- ZrSeCl in Pmmn: r2SCAN+rVV10 Zr–Cl nearest-neighbor distance 2.59 Å, Zr–Se nearest-neighbor distance 2.66 Å
- Ru<sub>3</sub>Ta<sub>2</sub> in I4/mmm, no. 139: r2SCAN meta-GGA Ta–Ru nearest-neighbor distance 2.59 Å
- BrCl<sub>6</sub>Ir in C2/c, no. 15: r2SCAN+rVV10 Ir–Cl nearest-neighbor distance 2.28 Å, Br–Cl nearest-neighbor distance 2.39 Å
- Ga<sub>11</sub>Ti<sub>4</sub>Zn in P4mm, no. 99: r2SCAN meta-GGA Ti–Ga nearest-neighbor distance 2.70 Å, nearest-neighbour Ga–Ga distance 2.71 Å, Ti–Zn nearest-neighbor distance 2.71 Å
- Zr2Cu in I4/mmm: r2SCAN meta-GGA Zr–Cu nearest-neighbor distance 2.85 Å
- NiSc<sub>5</sub> in C2/m, no. 12: r2SCAN meta-GGA Sc–Ni nearest-neighbor distance 2.64 Å, nearest-neighbour Sc–Sc distance 3.07 Å
- AuGeLa in P6<sub>3</sub>/mmc, no. 194: r2SCAN meta-GGA Au–Ge nearest-neighbor distance 2.58 Å, La–Au nearest-neighbor distance 3.32 Å
- Pt2ZrAl in Pnma: r2SCAN meta-GGA Pt–Al nearest-neighbor distance 2.49 Å, Pt–Zr nearest-neighbor distance 2.84 Å
- S<sub>4</sub>ScTl<sub>2</sub>Y in P2/m, no. 10: r2SCAN+rVV10 Sc–S nearest-neighbor distance 2.61 Å, Y–S nearest-neighbor distance 2.72 Å, Tl–S nearest-neighbor distance 3.15 Å
- TaCoNi2 in I4/mmm: r2SCAN meta-GGA nearest-neighbour Ni–Ni distance 2.54 Å, Ta–Co nearest-neighbor distance 2.54 Å
- Mg<sub>3</sub>N<sub>4</sub>SrTi in I4<sub>1</sub>/a, no. 88: r2SCAN meta-GGA Ti–N nearest-neighbor distance 1.93 Å, Mg–N nearest-neighbor distance 2.04 Å, Sr–N nearest-neighbor distance 2.76 Å
- Hf4GeAs3 in P-3m1: r2SCAN meta-GGA Hf–As nearest-neighbor distance 2.65 Å, Hf–Ge nearest-neighbor distance 2.66 Å